Computed values

- rubidium iodide Rb6I5 (C2/m): r2SCAN+rVV10 number of 4p electrons per rubidium atom in filled states 6.0, occupied Rb 4p band centre relative to the VBM -13.13 eV, number of 5p electrons per iodine atom in filled states 5.8, occupied I 5p band centre relative to the VBM -4.15 eV
- Zr6FeCu (I4/mmm): r2SCAN + spin-orbit coupling MAE/V 0.11 MJ/m³, magnetic anisotropy energy (MAE) 0.11 meV per magnetic atom
- R32 Ni3S2(10-11) on P-62m CaAgP(10-10): r2SCAN+rVV10 with HSE06 band edges (remark: this method failed a lab check: a barrier's change between two metals on one substrate) barrier height ΦBn 0.30 eV, barrier height ΦBp -0.16 eV
- rubidium sodium chromium fluoride RbNa2CrF8 (P-1): r2SCAN+U shifted to the HSE06 gap photon energy at which the direct absorption coefficient reaches 1 μm⁻¹ 3.35 eV, calculated absorption onset energy minus bandgap 0.11 eV, photon energy at which the direct absorption coefficient reaches 10 μm⁻¹ 4.83 eV, α_dir(589 nm) 0.00 per μm, photovoltaic efficiency limit of a 0.5 μm film from direct optical transitions 0.8 %